First-principles data

[r2SCAN] In (space group P4132): E_form = 0.02 eV/atom